Calculated properties

| Compound | Case | Theory | Remark | Result |
|---|---|---|---|---|
| 2H-WS<sub>2</sub> (space group P63/mmc) with Br replacing 2.08% of the S atoms (7.7×10²⁰ cm⁻³) | ordered uncharged dopants in a bulk layered crystal, r2SCAN+rVV10-optimized lattice of the undoped material, spin-orbit effects ignored | TASK on r2SCAN+rVV10 geometries | not checked against measurements; its carriers are neither clearly free nor bound; the conduction band edge is ill-defined | change in energy on doping of the lowest component of the split majority-spin conduction band edge -0.309 eV; spectral weight carried by the lowest component of the split majority-spin conduction band edge 22 %; shift of the second-lowest majority-spin component of the split CBM relative to the undoped CBM -0.085 eV; spectral weight of the second-lowest level into which the conduction band edge splits (majority spin) 38 %; shift on doping of the third-lowest level into which the conduction band edge splits (majority spin) -0.007 eV; spectral weight of the third-lowest level into which the conduction band edge splits (majority spin) 22 % |
| GaAs (F-43m) with N on 1.56% of the As sites (3.4×10²⁰ cm⁻³) | periodic array of neutral dopants, at the undoped r2SCAN lattice, no spin-orbit coupling | LAK on r2SCAN geometries | not checked against measurements; the conduction band edge is ill-defined | ΔE<sub>C</sub> on doping, lowest sublevel of the split edge -0.538 eV; spectral weight of the lowest level of the split conduction band edge 39 %; shift with doping of the next-to-lowest level of the split conduction band minimum (CBM) 0.153 eV; Bloch spectral weight of the next-to-lowest level of the split CB edge 51 % |
| 3C-SiC (F-43m) with Bi on 6.25% of the C sites (3.0×10²¹ cm⁻³) | periodic array of neutral dopants, at the undoped r2SCAN lattice, no spin-orbit coupling | LAK on r2SCAN geometries | not checked against measurements | ΔE<sub>C</sub> on doping, lowest sublevel of the split edge -1.563 eV; spectral weight of the lowest level of the split conduction band edge 30 %; shift with doping of the next-to-lowest level of the split conduction band minimum (CBM) 0.215 eV; Bloch spectral weight of the next-to-lowest level of the split CB edge 63 % |
| 4H-SiC (P63mc) with Sb on 1.56% of the C sites (7.6×10²⁰ cm⁻³) | periodic array of neutral dopants, site beside 4 Si (hexagonal), at the undoped r2SCAN lattice, site symmetry 3m, no spin-orbit coupling | r²SCAN | not checked against measurements; another form is close in energy, and other methods may prefer it | ΔE<sub>C</sub> on doping, lowest sublevel of the split edge -0.359 eV; spectral weight of the lowest level of the split conduction band edge 24 %; shift with doping of the next-to-lowest level of the split conduction band minimum (CBM) 0.007 eV; Bloch spectral weight of the next-to-lowest level of the split CB edge 66 % |
| 3C-SiC (F-43m) with P on 1.56% of the C sites (7.6×10²⁰ cm⁻³) | periodic array of neutral dopants, at the undoped r2SCAN lattice, no spin-orbit coupling | LAK on r2SCAN geometries | not checked against measurements | ΔE<sub>C</sub> on doping, lowest sublevel of the split edge -0.226 eV; spectral weight of the lowest level of the split conduction band edge 33 %; shift with doping of the next-to-lowest level of the split conduction band minimum (CBM) -0.020 eV; Bloch spectral weight of the next-to-lowest level of the split CB edge 66 % |
| GaN (P63mc) at a doping level of 2.7×10²¹ cm⁻³ (6.25% substitution of N by Se) | periodic dopants in charge state q = 0, undoped lattice parameters from r2SCAN, w/o SOC | HSE06 on r2SCAN geometries | not checked against measurements; its carriers are neither clearly free nor bound; the conduction band edge is ill-defined | ΔE<sub>C</sub> on doping, lowest sublevel of the split edge -0.657 eV; spectral weight of the lowest level of the split conduction band edge 62 %; shift with doping of the next-to-lowest level of the split conduction band minimum (CBM) 0.988 eV; Bloch spectral weight of the next-to-lowest level of the split CB edge 30 % |
| 4H-SiC (space group P6₃mc) in which Te replaces 2.08% of the C atoms (1.0×10²¹ cm⁻³) | periodic array of neutral dopants, site beside 4 Si (hexagonal), at the undoped r2SCAN lattice, site symmetry m, no spin-orbit coupling | HSE06 on r2SCAN geometries | not checked against measurements; another form is close in energy, and other methods may prefer it; the conduction band edge is ill-defined | ΔE<sub>C</sub> on doping, lowest sublevel of the split edge -1.279 eV; spectral weight of the lowest level of the split conduction band edge 14 %; shift with doping of the next-to-lowest level of the split conduction band minimum (CBM) -0.154 eV; Bloch spectral weight of the next-to-lowest level of the split CB edge 15 %; energy change from undoped to doped crystal for the third-lowest sublevel of the conduction band minimum -0.040 eV; spectral weight of the third-lowest level into which the conduction band edge splits 53 % |
| β-Ga<sub>2</sub>O<sub>3</sub> (C2/m) with 8.33% W occupancy of the Ga sublattice (N_W = 3.2×10²¹ cm⁻³) | periodically repeated neutral dopants, site with 6 O neighbors and point symmetry m, r2SCAN lattice constants of the pristine host, no SOC | LAK on r2SCAN geometries | not checked against measurements; the conduction band edge is ill-defined | change in energy on doping of the lowest component of the split majority-spin conduction band edge -0.431 eV; spectral weight carried by the lowest component of the split majority-spin conduction band edge 11 %; shift of the second-lowest majority-spin component of the split CBM relative to the undoped CBM 0.148 eV; spectral weight of the second-lowest level into which the conduction band edge splits (majority spin) 57 %; shift on doping of the third-lowest level into which the conduction band edge splits (majority spin) 0.324 eV; spectral weight of the third-lowest level into which the conduction band edge splits (majority spin) 28 % |